First-principles data

| compound | symmetry | case | functional | remark | result |
|---|---|---|---|---|---|
| the gas-phase dissociative ionization e⁻ + AlCl2(dmae) → AlCl(dmae) + Cl⁺ + 2 e⁻ | - | dmae: 2-dimethylaminoethoxo | r2SCAN-D4//ωB97X-D3(BJ) | not checked against measurements | reaction threshold energy from thermochemistry at 0 K 18.34 eV |
| 4-layer stack of InSe in AbbA BccB CaaC AbbA stacking | - | sites lettered from the bottom, anions in capitals | DFT-LDA | not checked against measurements | electrostatic potential offset of layer 2 relative to layer 1 (averaged over each layer's atoms, layers labelled from the bottom) 7.5 mV; electrostatic potential offset of layer 3 relative to layer 2 (averaged over each layer's atoms, layers labelled from the bottom) -10.7 mV; electrostatic potential offset of layer 4 relative to layer 3 (averaged over each layer's atoms, layers labelled from the bottom) -33.1 mV |
| gas-phase dissociative electron attachment e⁻ + Ru(acac)2(CO) → Ru(acac)2⁻ + CO | - | acac: acetylacetonato | r2SCAN-D4//ωB97X-D3(BJ) | not checked against measurements | reaction threshold energy from thermochemistry at 0 K 0.90 eV |
| C2H2 adsorbed on Mo/N-terminated β-Mo2N(001) | - | - | RPBE//rev-vdW-DF2 | the same calculation in rev-vdW-DF2 missed its lab check on binding energies | harmonic Gibbs free energy of adsorption at 10 Pa and 200 °C -0.74 eV; harmonic Gibbs free energy of adsorption at 10 Pa and 300 °C -0.50 eV; harmonic Gibbs free energy of adsorption at 10 Pa and 400 °C -0.25 eV |
| amorphous mixed oxide of indium, gallium and zinc in the atomic proportions 1:1:2 | - | In atom (neighbours O at 2.04, 2.13, 2.15, 2.19 and 2.23 Å; H at 2.19 Å; nearest metal In at 3.06 Å; 2.19 Å from the defect) at interstitial H (charge 0; as H on metal; nearest metals Zn at 1.7 Å, In at 2.2 Å, Zn at 2.4 Å, Zn at 2.6 Å and Zn at 3.2 Å) | HSE06 on r2SCAN geometries | a learned potential made the glass; the structure isn't a minimum in HSE06; this method's Ga and In couplings were 30 to 70% too small in two measured radicals; the isotropic part lacks core polarization; this form is never the stable one in HSE06 | isotropic ¹¹⁵In HFCC -183 MHz; ¹¹⁵In hyperfine coupling tensor principal component (smallest in magnitude) -167 MHz; principal value of A(¹¹⁵In) with the second-largest magnitude -190 MHz; ¹¹⁵In hyperfine interaction along the principal axis of strongest coupling -192 MHz |
| an O vacancy with added H near the interface of amorphous HfO2 on amorphous In2O3 | - | 0.0 Å into the amorphous HfO2 from interface 1 | r2SCAN meta-GGA | one site in one model; a lower structure may be missing; the passivant doesn't stay bonded at the defect; includes a wider rearrangement of the stack; its depth differs with its charge; not checked against measurements | passivation reaction energy at the midgap Fermi level of amorphous In2O3, chemical potential set by H2 molecules (negative if exothermic) -1.90 eV |
| initially bare Mo(110), then modified (added H: 3.6 per nm²) | - | recoil ejection of Mo from the surface, kick along the outward normal to the Mo atom, which has 10 Mo-Mo and 1 Mo-H bonds to the surface and lies 1.07 Å below the highest atom, 0.84 nm² cell at 0 K, one trajectory after a recoil of 8.206 eV | r2SCAN molecular dynamics | - | potential energy change at 134.99 fs 7.01 eV; potential energy change at 172.39 fs 7.20 eV; potential energy change at 216.39 fs 7.38 eV |
| monoclinic hafnium(IV) oxide | P21/c, #14 | Re_{Hf} defect, net spin 1 μB at charge +2 and 2 μB at charge +1 | r2SCAN meta-GGA | the host also self-traps holes; such energies were too low in their lab check | E_em^vert (h⁺ capture, initial q = +1) 0.45 eV; vertical optical ionization energy, hole to the valence band, initial charge state +2 2.20 eV |